Computed values

Calculations on aqueous H3PO4 attack on the In-O bond joining In(OH)2(H2O) and OGa(OH)2(H2O) in a cluster model of an In/Ga/Zn/Sn oxide like IGZO or ITO (with 3 extra explicit water molecules and 1 M etchant, route where the new group first attaches to the metal) with LC-ωPBE-D3(BJ)/SMD//B3LYP-D4 (remark: this method missed its lab check; includes the metal's uptake of water; the metal may hold too few waters; forms with a further bridge, which can be much lower, were left out) yield a Gibbs energy with respect to the infinitely separated reactants of the intermediate with the bond intact and a new group other than water coordinated to the metal at 25 °C of -102.5 kJ/mol, a free energy of the second transition state (In–O bond breaking) relative to the isolated reactants at 25 °C of -57.2 kJ/mol and a Gibbs free energy of the product complex relative to the separated reactants at 25 °C of -93.1 kJ/mol. Calculations on the etch step *HfF5 + HF(g) → *HfF5-F + H (on 1 O) (HF splitting its H-F bond) on amorphous HfO2 with 6.7 F per nm² (at a site where one Hf atom starts bonded to F at 1.89, F at 2.06, F at 2.09, F at 2.15, F at 2.16, O at 1.96 Å, 1.19 nm² cell) with ωB97M-V//r2SCAN+rVV10 (remark: not checked against measurements; one patch of a glass that a learned potential made; one site of one small amorphous model; the surface is metastable, as it has a lower form) yield an adsorption energy E_ads prior to reaction, with negative values for exothermic adsorption of -0.51 eV and a reaction energy from the separated reactants to the product of -0.58 eV. Calculations on Zr-substituted Ruddlesden-Popper Sr5Ti4O13 (1 Zr on Ti sites per 2 f.u.) (stress-free, space group C2, the ideal Ruddlesden-Popper cell's axes a ≤ b, single domain at 0 K and fixed strain) with r2SCAN+rVV10 with PBEsol's Born charges and ε∞ (remark: this method missed its lab check; a very soft mode makes the permittivity uncertain along one axis; functionals disagree on whether it's polar) yield a mean static relative permittivity of 471, a static εr (E ∥ a) of 670, a static dielectric tensor component εbb of 690 and a static dielectric constant along c of 56.5. With PBEsol on r2SCAN geometries, we obtain for iron diffusion by exchange with a vacancy in Re (rhenium) [#194] (substituting for Re, as a complex with a vacant Re site) (remark: not checked against measurements) an Em (3D) of 1.74 eV, a peak energy of the highest impurity–vacancy exchange step, measured from the most strongly bound impurity–vacancy pair of 1.74 eV and an Eb(solute–vacancy), with Eb > 0 for attraction of 0.04 eV. With HSE06+D3(BJ), we obtain for S on O's site near the interface of amorphous Al2O3 on monolayer MoS2 (3.6 Å into the amorphous Al2O3 from interface 1, at a site bonded to 3 Al) (remark: one site in one model; includes a wider rearrangement of the stack; not converged with the cell's size; this method missed its lab check; includes rebonding) a mass-weighted atomic displacement on charge capture or emission, ΔQ (+2/0) of 9.2 amu^½ Å. With TASK, we obtain for In on Si's site with added H near the interface of pseudomorphic Si0.75Ge0.25 on Si(001) (3.4 Å into the Si0.75Ge0.25 from interface 1) (remark: one site in one model; one charge is only metastable; the passivant doesn't stay bonded at the defect; the same calculation in HSE06 missed its lab check) a (0/-2) charge transition level above the VBM of Si0.75Ge0.25 of 1.14 eV. Calculations on Cl_i defect in amorphous In-Ga oxide, cation ratio In:Ga = 1:1 (charge -1, as a chloride ion, with Cl bonded to In at 2.43 Å, In at 2.95 Å) with r²SCAN (remark: a learned potential made the glass) yield a highest harmonic vibrational frequency of the defect atoms (host fixed) of 312 cm-1 and a Bader partial charge on that chlorine of -0.68 e. With r²SCAN, we obtain for diffusion of interstitial helium in Ru2Al3 intermetallic [#139] (remark: not checked against measurements; reaching this path from the most stable site may cost more) an Em (3D diffusion, without ZPE) of 1.22 eV and a ZPE-corrected migration barrier for 3D diffusion of 1.20 eV. With r2SCAN on HSE06 geometries, we obtain for a defect pair of a hafnium substitutional on lanthanum and a hafnium substitutional on lanthanum in hexagonal lanthanum sesquioxide (charge +1, spin 1/2, about C1 symmetry, nucleus: O with 1 Hf at 2.05 Å and 3 La at 2.39 to 2.46 Å, 2.05 Å from the atom with the most spin, mean of 2 alike) (remark: this charge is never the stable one; in a test radical the isotropic part was over 25% off the all-electron value) a ¹⁷O isotropic hyperfine coupling constant of -6.11 MHz and an anisotropic part b of the ¹⁷O hyperfine interaction (A∥ = a_iso + 2b) of -4.54 MHz. With HSE06 ΔSCF on r2SCAN+rVV10 geometries, we obtain for a Cl atom (bonded to 2 Zn of the surface) of reacted SiCl4 (split into Cl3Si (on O) and Cl (on Zn)) on fluorinated wurtzite ZnO(10-10), with 11.9 F per nm² (coverage 0.75 per nm²) (remark: its lab check passed, but had no case like this; the surface is metastable, as it has a lower form; other products may be lower) a Cl 2p3/2 core ionization energy (relative to the vacuum level of the surface with no adsorbate, calibrated using one experimental peak) of 205.73 eV. With r²SCAN, we obtain for a Zn atom (bonded to 4 O; 2.43 Å from the defect) at an O vacancy (charge +2; the missing O was bonded to 1 Ga and 2 Zn; nearest metals Zn at 2.3 Å, Zn at 2.4 Å, Zn at 2.9 Å, Ga at 3.0 Å and Ga at 3.1 Å) in amorphous In-Ga-Zn-O (In:Ga:Zn = 1:3:6) (remark: such values missed their lab check; a learned potential made the glass; includes a lasting rearrangement of the glass) a zinc-67 quadrupolar coupling C_Q of 37.5 MHz and an electric-field-gradient (EFG) asymmetry η of 0.53. Calculations on the reaction Si-CH3 + CH3OH → Si-OCH3 + CH4 of one molecule with one Si-CH3 bond in hydrogenated amorphous silicon carbide (a-SiC:H, 42 at.% H, Si40C44H60 cell) (at one 1.85 Å bond picked for a low transition state, with the attacked Si bonded to 4 C, and the leaving C to 3 H and 1 Si at angles of 105°, 111° and 116° to the bond, at the transition state) with r2SCAN+rVV10 (remark: the glass is a bond-switching model) yield an attacked-Si Bader charge of 2.81 e, a net atomic charge of the leaving C from Bader analysis of -0.64 e, an atoms-in-molecules (AIM) net charge of the molecule's oxygen of -1.31 e and a transferred-H Bader charge of 0.50 e. Calculations on a Ga atom (bonded to 4 O; 3.99 Å from the defect) at an O vacancy (charge 0; the missing O was bonded to 2 Ga and 1 Zn; nearest metals Ga at 1.5 Å, Ga at 1.6 Å, Zn at 3.3 Å, Ga at 3.3 Å and Ga at 3.5 Å) in a-GaZnO (Ga:Zn = 2:1) with r²SCAN (remark: not checked against measurements; a learned potential made the glass; with the core hole its sign may differ) yield a Ga 1s binding energy shift in the initial-state approximation, relative to the Ga mean in the pristine film of 0.10 eV and a Ga 1s binding energy shift in the initial-state approximation, relative to the same atom without the defect of 0.32 eV. Calculations on interstitial Au at the 1/2⟨110⟩ edge dislocation in Au [Fm-3m] (Burgers vector 1/2⟨110⟩, line along ⟨112⟩, glide plane (111), one defect per 10.0 Å of line) with r2SCAN on PBEsol geometries (remark: this method missed its lab check in other metals; may not be converged with the cell's size) yield a dislocation binding energy Eb (Eb > 0 means attraction) of 1.92 eV. Calculations on gaseous AlH(AsH3) (name: (arsine)hydridoaluminium) with binary-encounter-Bethe (BEB) theory on Hartree-Fock orbitals with an ωB97M-V threshold (remark: this method missed its lab check) yield a σ_max (total electron-impact ionization) of 10.2 Å². With r2SCAN + T-matrix and Boltzmann transport, we obtain for carbon at an interstitial site in zinc-blende boron monophosphide [#216] (uncharged defects at 1E20/cm3, 300 K, relaxation-time approx.) (remark: this method missed its lab check) an upper cutoff frequency for 50% of the cumulative phonon thermal conductivity of 3.6 THz and a phonon MFP Λ at κ_cum/κL = 50% of 190 nm.